First-principles data

TiAl [No. 123], Br interstitial defect (Br_i), minimum-energy Br site, neighbors: 2 Al and 4 Ti, Al dislodged from host lattice sites, HBr precursor giving off H2
functional: r2SCAN meta-GGA
remark: not checked against measurements; run without spin, though r2SCAN would give the crystal moments
E_sol (no ZPE): 4.47 eV
ZPE-corrected solution energy: 4.49 eV